r²SCAN+rVV10 predicts that a free-standing (110) film of 6 cation layers cut from tetragonal (P42/nmc) HfO2 (indexed on a 3.6 × 3.6 × 5.2 Å cell, with 2 × (O added as a peroxide) on each face per 26 Å² cell) (remark: not checked against measurements) has a mean bond length in cation layer 1 (counted from the surface, mean of both faces) of 2.226 Å, a mean bond length in cation layer 2 (counted from the surface, mean of both faces) of 2.137 Å and a mean bond length in cation layer 3 (counted from the surface, mean of both faces) of 2.146 Å.
DD-PBE0 on HSE06 geometries predicts that the boron-germanium pair (B_Si–Ge_Si) in α-quartz silica [P3221, #154] (charge 0, spin 1/2, about C1 symmetry, nucleus: Si with 4 O at 1.61 to 1.62 Å, 3.33 Å from the atom with the most spin) (remark: the isotropic part lacks core polarization) has an isotropic ²⁹Si hyperfine coupling a of 0.07 MHz and an axial ²⁹Si hyperfine coupling b (A∥ = a + 2b) of -0.39 MHz.
HSE06 predicts that a missing Si atom near the interface of SiO2 on the polar faces of 4H-SiC (6.4 Å into the 4H-SiC from interface 2, the C face, (000-1), of 4H-SiC against SiO2, at a site bonded to 4 C) (remark: one site in one model; this method missed its lab check) has an isotropic C-13 hyperfine coupling of the atom with the most spin (charge state -2) of 62.7 MHz.
B2GP-PLYP-D3(BJ)//ωB97X-D3(BJ) predicts that the gas-phase dissociative electron attachment e⁻ + Ta(NtBu)(NEtMe)3 → Ta(NtBu)(NEtMe)2 + NEtMe⁻ (remark: not checked against measurements) has a thermochemical threshold energy at 0 K of 3.58 eV.
scalar-relativistic CCSD(T) predicts that an isolated system of one neutral gallium atom and one neutral tellurium atom (lowest electronic state found, relative to the separate atoms) (remark: not checked against measurements) has an interaction energy (1.4 Å apart) of 28.81 eV, an interaction energy (1.5 Å apart) of 18.08 eV, an interaction energy (1.6 Å apart) of 10.82 eV, an interaction energy (1.8 Å apart) of 2.586 eV, an interaction energy (2 Å apart) of -1.026 eV and an interaction energy (2.2 Å apart) of -2.386 eV.
HSE06 on r²SCAN geometries gives an O atom (neighbours Ga at 1.88 Å (which has 4 O), Zn at 2.09 Å (5 O), In at 2.21 Å (4 O), In at 2.36 Å (5 O); 3.15 Å from the defect) at an O vacancy (charge +1; the missing O was bonded to 2 In and 1 Zn; nearest metals In at 1.9 Å, In at 1.9 Å, Zn at 2.9 Å, Zn at 3.4 Å and Ga at 3.6 Å) in amorphous InGaZnO4 (remark: not checked against measurements; a learned potential made the glass; this form is never the stable one in HSE06) an isotropic ¹⁷O hyperfine coupling of -78.0 MHz, a principal ¹⁷O hyperfine value (smallest in size) of -61.0 MHz, a principal ¹⁷O hyperfine value (middle in size) of -61.0 MHz and a principal ¹⁷O hyperfine value (largest in size) of -113 MHz.
HSE06-D3(BJ)//r²SCAN+rVV10 gives the reaction [C5H7O2]* + Hf(NMe2)4 → NMe2* + [C5H7O2]Hf(NMe2)3 (Hf(NMe2)4 = tetrakis(dimethylamido)hafnium) at a full inhibitor layer of acetylacetone (enol) (bound by Hacac + NH2* → C5H7O2* + NH3; 3.4 per nm²), less one molecule per cell, on a-Si3N4 slab terminated by NH2 (4.3 nm⁻²) and NH (4.3 nm⁻²) (1.16 nm² cell) (remark: not checked against measurements; from a constrained structure, not a true saddle; its edge-sharing tetrahedra may be unusually reactive; one patch of a glass that a learned potential made; the slab has a lower form) a transition-state energy (relative to the separated reactants) of 3.21 eV and an activation barrier (from the adsorbed state) of 4.14 eV.
r²SCAN with spin–orbit coupling + Boltzmann transport with a constant mean free path predicts that Lu3SnC [Pm-3m] (r2SCAN structure) (remark: the same calculation in r2SCAN missed its lab check) has an apparent carrier density from the size of the mean Hall coefficient at 295 K of 0.970 ×10²² cm⁻³ and a Hall mobility at 295 K per nm of mean free path of 3.11 cm²/(V s).